Within transition-state theory on HSE06-D3(BJ)//r2SCAN+rVV10, the reaction Mo(CO)6 → Mo(CO)5* + CO on hydroxylated m-HfO<sub>2</sub>(-111) (2.3 terminal OH/nm², 2.3 bridging OH/nm²) (1.31 nm² slab cell, gas phase at 10 Pa) (remark: r2SCAN+rVV10 missed its lab check on sticking probabilities; with estimated vibrations) is found to have a log10 of net reaction events per site per second at 150 °C, disregarding competing reactions of -5.1, a log10 of net reaction events per site per second at 250 °C, disregarding competing reactions of -4.2, a log10 of net reaction events per site per second at 350 °C, disregarding competing reactions of -3.6 and a log10 of net reaction events per site per second at 450 °C, disregarding competing reactions of -3.1.
The reaction Ru(PhEt)(Et-chd) → Ru(PhEt)* + Et-chd (Ru(PhEt)(Et-chd) = (1-ethyl-1,4-cyclohexadiene)(ethylbenzene)ruthenium) on a-SiO<sub>2</sub> with a Si-CH<sub>3</sub> coverage of 4.1 nm⁻² (1.45 nm² slab cell, gas phase at 10 Pa) was studied in transition-state theory on optB88-vdW//r2SCAN+rVV10 (remark: r2SCAN+rVV10 missed its lab check on sticking probabilities; a lower path may exist; an upper limit; from a constrained structure, not a true saddle; may include the release of crowding strain; one patch of a glass that a learned potential made; the slab may have a lower form; with estimated vibrations), where its activation energy for reaction out of the adsorbed state from the Arrhenius equation at 250 °C equals 2.84 eV, its log k (base 10, k in s⁻¹) for the surface reaction from the adsorbed state at 250 °C equals -16.9 and its decadic logarithm of the reaction probability per incident molecule at 250 °C equals -26.6.
The reaction [C4H9S]* + Y(MeCp)3 → MeCp* + [C4H9S]Y(MeCp)2 (Y(MeCp)3 = tris(methylcyclopentadienyl)yttrium) at a full inhibitor layer of butanethiol (bound by BuSH → C4H9S* + ½ H2; 5.6 per nm²) on bare TiN(100) surface (A = 1.78 nm² per cell) was studied in optB88-vdW//r2SCAN+rVV10 (remark: not checked against measurements; an inhibitor lifts off the surface, over an unknown barrier; from a constrained structure, not a true saddle; the reference layer relaxed to a lower form), where its transition-state energy referenced to the reactants at infinite separation equals 4.37 eV.
The reaction Ru(EtCp)2 → C14H17Ru* + H* (by C-H scission; Ru(EtCp)2 = bis(ethylcyclopentadienyl)ruthenium) at a full inhibitor layer of chlorotrimethylsilane (bound by SiMe3Cl → SiC3H8Cl* + ½ H2; 2.5 per nm²), less one molecule per cell, on clean ruthenium (0001) surface (1.57 nm² slab cell, gas phase at 10 Pa) was studied in transition-state theory on rev-vdW-DF2//r2SCAN+rVV10 (remark: not checked against measurements; the inhibitors move aside, over an unknown barrier; with estimated vibrations), where its activation energy for reaction out of the adsorbed state from the Arrhenius equation at 250 °C equals 0.31 eV, its log k (base 10, k in s⁻¹) for the surface reaction from the adsorbed state at 250 °C equals 10.1, its log10 of the rate constant of the reverse reaction in s⁻¹ at 250 °C equals 7.8 and its decadic logarithm of the reaction probability per incident molecule at 250 °C equals -3.1.
H2O adsorbed on a full inhibitor layer of HCOOH (bound by HCOOH → CHO2* + ½ H2; 7.4 per nm²) on bare W(110) (1.48 nm² cell) was studied in r2SCAN+rVV10, where its dipole moment change per cell upon adsorption (positive end outward = positive) equals -0.32 e Å, its ΔΦ<sub>ads</sub> equals 0.39 eV, its adsorption-energy ZPE correction equals 0.10 eV and its adsorption entropy from harmonic vibrational frequencies at 250 °C and 1 bar equals -136 J/(mol K).